First-principles data

monoclinic TlTi5S8 (space group C2/m, No. 12), under biaxial strain of -1.2% in the (001) plane by optB88-vdW => N(E) within ~0.4 eV of E_F 0.615 states/eV per atom
trigonal In3GaAl2N6 (space group P3m1, No. 156) by PET-OMAD-S (machine-learned potential) => G_VRH 67.46 GPa, Hill-averaged Young's modulus 176.8 GPa, second-order elastic constant C11 256.8 GPa, second-order elastic constant C12 103.8 GPa, second-order elastic constant C13 89.03 GPa, second-order elastic constant C33 328.9 GPa